We ran r²SCAN molecular dynamics on one impact of a neutral 15 eV Ar atom on monolayer of WS2 (incident along the normal, aimed at a point 0.1 Å from the highest atom, which is S, on a line that passes 0.10 Å from S at the top and 1.73 Å from W 1.6 Å below the top, slab at 0 K, depths below the host's highest atom, negative above it) (remark: one trajectory, not a mean) and found that its projectile's kinetic energy 81.5 fs into the simulation is 3.01 eV, its projectile's kinetic energy 96.8 fs into the simulation is 4.46 eV and its projectile's kinetic energy 110.6 fs into the simulation is 4.64 eV.

We ran PBEsol on HSE06 geometries on an O vacancy with added H and OH (charge 0; 0.2 Å into the amorphous SiO2 from the Si0.75Ge0.25/SiO2 interface at the channel's upper face; nearest its centre are O at 1.0 Å, H at 1.2 Å and Si at 1.5 Å) in a stack of HfO$_{2}$/SiO$_{2}$ on strained Si$_{0.75}$Ge$_{0.25}$(001) with the in-plane lattice constant of Si (remark: atoms' shifts narrowly missed their lab check; one small model of the interface; the alloy is an ordered stand-in) and found that its initial-state contribution to the defect-induced Si 2p binding-energy shift of an atom 1.5 Å from the defect's center is -0.48 eV, its initial-state contribution to the defect-induced O 1s binding-energy shift of an atom 1.7 Å from the defect's center is 0.04 eV, its initial-state contribution to the defect-induced Si 2p binding-energy shift of an atom 2.7 Å from the defect's center is 0.11 eV, its initial-state contribution to the defect-induced Ge 2p binding-energy shift of an atom 2.8 Å from the defect's center is -0.06 eV, its initial-state contribution to the defect-induced Si 2p binding-energy shift of an atom 2.9 Å from the defect's center is -0.07 eV and its initial-state contribution to the defect-induced Si 2p binding-energy shift of an atom 3.2 Å from the defect's center is 0.01 eV.

When amorphous gallium zinc oxide (Ga:Zn = 2:1 in atomic ratio) with interstitial fluorine (charge -1, as a fluoride ion, with F bonded to Ga at 1.84 Å) is calculated with r²SCAN (remark: a learned potential made the glass), the highest harmonic frequency from a partial Hessian of the defect atoms only is 464 cm-1 and the q$_{Bader}$ of that F is -0.80 e.

When InN:Si (P63mc, [Si] = 2.0×10²¹ cm⁻³, 6.25% of In sites) (periodic array of neutral dopants, at the undoped r2SCAN lattice) is calculated with r²SCAN (remark: the same calculation in HSE06 missed its lab check), the Δm*$_{opt}$/m*$_{opt}$ due to SOC (rigid-band undoped host, same electron count) is 0.0 %.

When Nb on Mo's site next to O on S's site in 2H-MoS2 (P63/mmc) (2H polytype, at the measured lattice, charge -1, Cs symmetry, local vibrational mode: the highest of 4) is calculated with r²SCAN, the mode kinetic energy fraction on the defect O is 0.83, the kinetic energy fraction of the mode localized on the larger contributor of the 2 Mo neighbors at 2.06 Å from the defect O is 0.04, the lesser of the fractional contributions to the mode kinetic energy from the 2 Mo neighbours 2.06 Å away from the O of the defect is 0.03, the mode KE fraction on one Nb (2.08 Å from defect O) is 0.03 and the polar angle θ of the displacement relative to c (defect O) is 0 °.

When the reactant complex of the gas-phase protolysis In(CH3)(NH2)2 + NH3 → In(NH2)3 + CH4 (singlet) is calculated with PBE0-D3(BJ)//ωB97X-D3(BJ) (remark: not checked against measurements), the ΔH(298 K) relative to separated reactants is -63.9 kJ/mol.

We ran rev-vdW-DF2//r²SCAN+rVV10 on the ligand transfer F* + Al(C2H5)3 → C2H5* + AlF(C2H5)2, which hands C2H5 to a top Zr atom (originally bonded to 6 F) on β-ZrF4(100) (1.54 nm² cell) (remark: r2SCAN+rVV10 missed its lab check on barriers; a higher saddle may lie on the way; a lower path may exist) and found that its intrinsic barrier from the adsorbed state is 0.09 eV, its saddle-point energy relative to the separated reactants is -0.53 eV and its reverse barrier height referenced to the adsorbed products is 0.85 eV.

When Zn-S bond breaking by HCl(aq) in ZnS modeled as a Zn(OH)(H$_{2}$O)$_{2}$-SH cluster (3 further explicit waters, etchant at 1 mol/L, its parts already together, a path on which the metal first binds the new group) is calculated with ωB97M-V/SMD//B3LYP-D4 (remark: this method missed its lab check; the metal has fewer neighbors than in many solids, so may react far more easily than its film; the metal may hold too few waters; ωB97M-V's barriers on metals are below measured ones), the activation free energy at 25 °C (largest rise from the reactants or any earlier minimum) is 61.5 kJ/mol and the per-bond log10 TST rate (rate in s⁻¹) for 1 M preassociated etchant at T = 25 °C is 2.0.

We ran LAK on r²SCAN geometries on an O atom (bonded to 1 Ga and 2 Zn; 2.98 Å from the defect) (the lower in coupling of 2 such) at interstitial H (charge -1; as H on metal; nearest metals Zn at 1.7 Å, Zn at 1.8 Å, Zn at 2.8 Å, Zn at 3.3 Å and Zn at 3.4 Å) in amorphous ternary oxide containing gallium and zinc in a mole ratio of 1 to 5 (remark: such values missed their lab check; a learned potential made the glass; usually not the lowest form at this charge) and found that its NQCC C_Q for ¹⁷O is 4.25 MHz.

When atomic H coadsorbed with 11.8 preadsorbed B atoms per nm² on Ru(10$\bar{1}$5) (1.35 nm² cell) is calculated with rev-vdW-DF2, the minimum adsorbate–surface H–Ru distance is 1.83 Å.

We ran LAK on r²SCAN geometries on a Zn atom (bonded to 4 O; 3.72 Å from the defect) at interstitial H (charge -1; as a hydroxyl; nearest metals Zn at 2.3 Å, Ga at 2.6 Å, In at 2.7 Å, In at 2.7 Å and In at 2.8 Å) in amorphous mixed oxide of indium, gallium and zinc in the atomic proportions 1:2:1 (remark: such values missed their lab check; a learned potential made the glass; metals trap two of the electrons, and in HSE06 such forms are almost never as stable as charge +1; includes a lasting rearrangement of the glass) and found that its ⁶⁷Zn NQCC (C_Q) is 17.3 MHz.

We ran HSE06 on the F–Li complex (F$_{\mathrm{i}}$–Li$_{\mathrm{Zn}}$) in monoclinic ZnGaInO$_{4}$ (P2/m) (Ga and Zn ordered in rows, charge +1, spin 3/2, about C1 symmetry, nucleus: Li with 1 F at 1.87 Å and 3 O at 1.94 to 2.22 Å, part of the defect, 2.41 Å from the atom with the most spin) and found that its ⁷Li principal hyperfine coupling constant of smallest magnitude is -0.55 MHz, its ⁷Li principal hyperfine coupling constant of intermediate magnitude is 1.07 MHz and its ⁷Li principal hyperfine coupling constant of largest magnitude is -1.40 MHz.

When the elementary step CoF$_{2}$* → CoF* + F* at the Co/Si-terminated (110) surface of CoSi$_{2}$ is calculated with RPBE//rev-vdW-DF2, the transition-state energy relative to the adsorbed reactant is 0.37 eV.

We ran HSE06 on r²SCAN geometries on an O atom (bonded to 2 In and 1 Ga; to 1 In and 2 Ga without the defect; 2.45 Å from the defect) at interstitial H (charge -1; as a hydroxyl; nearest metals Ga at 2.3 Å, Ga at 2.4 Å, Ga at 2.6 Å, Ga at 3.0 Å and In at 3.3 Å) in amorphous ternary oxide containing indium and gallium in a mole ratio of 1 to 2 (remark: such values missed their lab check; a learned potential made the glass; metals trap two of the electrons, and in HSE06 such forms are almost never as stable as charge +1) and found that its NQCC C_Q for ¹⁷O is -5.08 MHz.

When a zinc divacancy (V$_{\mathrm{Zn}}$–V$_{\mathrm{Zn}}$) in ZnSe (in its lowest form at each charge) is calculated with r²SCAN (remark: the pair may not be bound; not checked against measurements), the relaxation volume in charge state -3 with the Fermi level at the valence band maximum is -21.2 Å3, the relaxation volume at charge -3, Fermi level at the bottom of the conduction band is -52.7 Å3, the (dE_f/dε_∥)_min over orientations, (001) biaxial strain, tension positive, q = -3, E$_{F}$ = E$_{VBM}$ is 64 meV/%, the upper bound over defect orientations of the formation energy change per unit tensile biaxial strain in the (001) plane, charge -3, Fermi level at VBM is 85 meV/%, the strain sensitivity of the defect formation energy under [110] uniaxial tensile stress, signed minimum over orientations (q = -3, Fermi level at VBM) is 23 meV/% and the strain coefficient of the formation energy (tension positive) for uniaxial loading along [110] with free lateral relaxation, most positive over orientations, charge -3, Fermi level at E$_{V}$ is 63 meV/%.

We ran r²SCAN+rVV10 on the band of the bend of CH bonded to two C (mixed with the C-C stretch of CH bonded to two C; the 4th highest in wavenumber of 9 such; one mode per cell) at the reacting site after the step O-H* + SiPh(OMe)3 → O-SiPh(OMe)2* + MeOH on hydroxylated α-Al$_{2}$O$_{3}$(0001) (15.3 bridging OH/nm²) (1.4 nm² cell) (remark: the product may have lower forms) and found that its relative contribution of the named vibration to the band is 49 %.